## Ge, substitutional S, charge state q = 0
r²SCAN results
remark: rough, as its electronic state depends on the k-points; sensitive to a small gap between the defect's levels
on-site force constant of S (softest direction): 3.3 eV/Å²
on-site force constant of S (intermediate direction): 3.3 eV/Å²
on-site force constant of S (stiffest direction): 5.2 eV/Å²

## zinc-blende Ge0.5Si0.5, S-for-Ge substitution, ordered approximant, q = +1 defect with 1 unpaired e⁻
r²SCAN results
remark: rough, as its electronic state depends on the k-points; its structure depends on the supercell's size
on-site force constant of S (softest direction): 3.1 eV/Å²
on-site force constant of S (intermediate direction): 7.8 eV/Å²
on-site force constant of S (stiffest direction): 7.9 eV/Å²